DFT results

Formula & Symmetry & Case & Method & Remark & Result \\
\hline
Al(CH3)* on Al/Ru-terminated RuAl(110) & - & - & optB88-vdW//rev-vdW-DF2 & the same calculation in rev-vdW-DF2 missed its lab check & reaction energy of formation from solid aluminum, gaseous CH4 and gaseous H2 -1.03 eV \\
α-cristobalite SiO2(101) with 4.9 single silanols per nm² & - & C atom (bonded to 3 H and C; one of 10 alike) of intact adsorbed Sr(C5Me5)2, coverage 0.61 per nm² & r2SCAN on r2SCAN+rVV10 geometries & at best metastable, as a reacted form is lower & Bader charge on C in the ground state 0.01 e; C Bader charge (core-hole state, incl. hole charge) -1.14 e; number of electrons gained by the adsorbate on core-hole formation from Bader analysis, which overestimates the charge transfer 0.05; range (max − min) of C 1s shifts over like atoms in the initial-state approximation 0.60 eV \\
TS3 for Si–O cleavage by H3PO4 in the SiO2 cluster model SiF3-OSi(OH)3 in aqueous solution & - & 2 further explicit waters, etchant at 1 mol/L, associative path; at this point: 2 H transfers & ωB97M-V/SMD//B3LYP-D4 & - & Wiberg bond order (WBO) of the silicon–oxygen bond to the leaving group 0.44; intrinsic atomic orbital partial charge on the central silicon atom 1.94 e; IAO charge q(O) of the leaving atom -0.94 e \\
O_i in a-In-Ga-Zn-O (In:Ga:Zn = 2:1:1) & - & at a site where it rests at charge 0 as a peroxide ion, with O bonded to Ga at 2.01 Å, In at 2.18 Å, and O bonded to In at 2.20 Å, In at 2.21 Å, In at 2.60 Å & HSE06 & a learned potential made the glass; not checked against measurements, and a related check on crystals missed; one site in one model; includes a lasting rearrangement of the glass & trap level E_t − E_v (0/2−) 1.63 eV \\
In-Ga-Zn oxide (amorphous, 1:1:4 metal atomic ratio) & - & O atom (bonded to 1 In, 1 Ga and 1 Zn; 3.74 Å from the defect) at interstitial H (charge -1; as H on metal; nearest metals Zn at 1.7 Å, In at 2.0 Å, Zn at 2.8 Å, In at 3.3 Å and Zn at 3.4 Å) & HSE06 on r2SCAN geometries & such values missed their lab check; a learned potential made the glass; usually not the lowest form at this charge & ¹⁷O quadrupolar coupling constant C_Q 4.88 MHz \\
molybdenum (110) (clean starting surface, added hydrogen coverage 3.6 nm⁻²) & - & recoil ejection of MoH from the surface, kick along the outward normal to the group MoH as a whole with ligands that it shared with its neighbours, which has 10 Mo-Mo and 2 H-Mo bonds to the surface and whose Mo lies 1.07 Å below the highest atom, 0.84 nm² cell at 0 K, one trajectory after a recoil of 8.011 eV & r2SCAN molecular dynamics & - & PE gain (t = 143.49 fs) 7.01 eV; PE gain (t = 189.5 fs) 7.22 eV; PE gain (t = 242.23 fs) 7.44 eV \\
hydroxylated rutile-SnO2(110) carrying 4.7 terminal OH nm⁻² and 4.7 bridging OH nm⁻² & - & reaction O-H* + SnCl2 → O-SnCl* + HCl (first ligand exchange), 1.29 nm² cell & HSE06-D3(BJ)//r2SCAN+rVV10 & r2SCAN+rVV10 missed its lab check on barriers; a lower path may exist; other bonds change too; sensitive to the slab's thickness & activation energy from the adsorbed state 0.98 eV; maximum uphill energy along the full pathway through desorption, from any state to any later one 1.34 eV \\
(Mg, Hf)-codoped w-AlN with Mg on 16.7% and Hf on 16.7% of cation sites & - & (0001) film at -2% biaxial strain, one quasi-random Al32Mg8Hf8N48 cell, uniform polarization reversal through the layered hexagonal structure & r2SCAN+rVV10 & this method missed its lab check; real films switch at far lower fields & forward intrinsic coercive field (maximum-slope estimate from the switching path) 32.9 MV/cm; intrinsic coercive field from the maximum slope of the switching path, backward 32.4 MV/cm \\
a bilayer of PtSSe (S-Pt-Se from the bottom) on PtS2 with its upper layer shifted 7/12 of the cell's long diagonal from AbC CbA stacking & - & sites lettered from the bottom, anions in capitals, strained to a common lattice, AbC AcB is at 1/3 & r2SCAN+rVV10 & not checked against measurements & energy measured from that of the AbC AcB stacking sequence 15.30 meV per unit cell; interlayer distance between facing atomic planes 2.951 Å; electrostatic potential step Δφ across the slab (vacuum above minus below) 646.3 mV \\
heavily cerium-doped In2O3 (Ia-3) with 6.25% indium-site substitution (1.9×10²¹ cm⁻³) & - & periodic array of neutral dopants, site beside 6 O, at the undoped r2SCAN lattice, site symmetry 2, no spin-orbit coupling & HSE06 on r2SCAN geometries & not checked against measurements; another form is close in energy, and other methods may prefer it; one dopant per cell can't show mixed charge states; dopant states pin the Fermi level, so the carrier count is an estimate & number of conduction-band electrons per donor 0.16 \\
nickel (Ni) & Fm-3m & surface step with line direction [010] on the (100) plane, unreconstructed, one layer high, from the vicinal (501) surface with terraces 8.7 Å wide, for the Ni atom with 6 neighbours within 2.94 Å & GGA-PBEsol & - & displacement u_⊥ from the bulk lattice site (normal to the vicinal plane, positive outwards) -0.11 Å; average change from bulk in the lengths of bonds to neighboring atoms -2.6 %; centre of gravity of the occupied d states referenced to the Fermi energy -1.60 eV; site-resolved magnetic moment 0.78 μ_B \\
reaction CoCp(CO)2* → Co(CO)2* + (Cp)* on Si-terminated CoSi2(111) precovered with 16.1 Si per nm² & - & 1.49 nm² cell & optB88-vdW//rev-vdW-DF2 & the same calculation in rev-vdW-DF2 missed its lab check on clean surfaces' barriers; DFT didn't follow the whole path; the clean surface's value is doubtful; it binds differently on the clean surface & ΔΔE_TS (covered − clean, each vs. gas phase) 0.00 eV \\
alpha-Ga2O3 & R-3c & Re on Ga's site & HSE06 & - & emission FWHM at 300 K for electron capture in charge state +2 0.73 eV \\
product complex of the gas-phase ligand exchange Ru(acac)2(CO)2 + SiH2I2 → Ru(acac)I(CO)2 + SiH2IOC(CH3)(CHC(CH3)(O)) & - & singlet; acac: acetylacetonate & ωB97X-D3(BJ) & - & entropy minus the summed entropies of the isolated reactants, all at 1 bar and 298 K -190.0 J/(mol K); Ru–I distance for the extra bond between the two reactants 2.75 Å; MBO(Ru–I) for the additional bond between reactants 1 and 2 0.56; Hirshfeld fragment charge (first reactant) 0.19 e \\
reconstructed a-InGaZnO4 surface with OH, further modified with 1.7 HCl per nm² & - & recoil ejection of GaCl from the surface, kick along the outward normal to the group GaCl as a whole, which has 3 Ga-O bonds to the surface and whose Ga lies 1.71 Å below the highest atom, 1.16 nm² cell at 0 K, one trajectory after a recoil of 9.045 eV, the departing fragment being the kicked atoms with any ligands that hung on them, less any that have broken away & r2SCAN molecular dynamics & may be off, as the trajectory didn't conserve energy well; a learned potential made the glass & F_restore on the departing fragment, t = 13.3 fs 3.68 eV/Å; F_restore on the departing fragment, t = 26.8 fs 4.94 eV/Å; F_restore on the departing fragment, t = 44.8 fs 4.10 eV/Å; F_restore on the departing fragment, t = 68.8 fs 2.29 eV/Å; F_restore on the departing fragment, t = 100.3 fs 0.59 eV/Å; F_restore on the departing fragment, t = 139.3 fs 0.59 eV/Å \\
bulk Ge (Fd-3m) containing Be_Ge defects at a site fraction of 1.56% (6.8×10²⁰ cm⁻³) & - & periodic array of neutral dopants, at the undoped r2SCAN lattice, no spin-orbit coupling, conduction band edge taken at L & HSE06 on r2SCAN geometries & not checked against measurements & energy of the lowest split conduction-band-edge level in the doped crystal relative to the undoped edge 0.057 eV; spectral weight of the lowest level of the split conduction band edge 83 %; conduction band edge shift ΔE_c on doping (second-lowest split level) 0.286 eV; spectral weight of the second-lowest sublevel of the split CBM 14 % \\